wurtzite BeO [P63mc], B on Be's site next to B on Be's site, charge -2, atom: B with 2 O at 1.44 to 1.60 Å, 1 B at 1.53 Å and 1 Be at 2.09 Å, part of the defect / r²SCAN (remark: leaves out electrons in basins with no nucleus) / ground-state q_Bader(B): 1.07 e
BN (boron nitride) [#216], vacancy–hydrogen defect pair (V_{N}–H_{i}), charge +2, atom: B with 3 N at 1.48 Å, 1.8 Å from the defect / r²SCAN (remark: the H fills the vacancy) / ground-state q_Bader(B): 2.16 e / shift in the QTAIM atomic charge of B from its value in the defect-free crystal: -0.03 e